First-principles data

Mn5Sr5O13 [P4/m] / r²SCAN+U / ρ_calc 5.38 g/cm^3 / signed distance to the hull of all other phases (positive above) 6 meV atom⁻¹
Sr2CaMoO6 [P21/c] / r2SCAN meta-GGA / G 63 GPa / Young's modulus of elasticity 162 GPa
ThGeF8 [Cmcm] / r²SCAN+rVV10 / net spin moment 0.00 Bohr magnetons per atom
Ag2Cu2O5 [P42/m] / r2SCAN meta-GGA / ρ_calc 6.08 g/cm^3 / signed distance to the hull of all other phases (positive above) 114 meV atom⁻¹ / cohesive energy per atom 3.42 eV atom⁻¹ / DOS at the Fermi level 0.35 per eV per atom